Calculated properties

[r2SCAN+rVV10] ZnHgSeS [R3m], (01-18) facet: surface energy per unit area = 0.47 J/m^2
[hybrid DFT (HSE06)] Ba5Ge2Te2 [Cmce]: theoretical direct band gap = 0.84 eV, theoretical band gap in the presence of spin-orbit coupling = 0.81 eV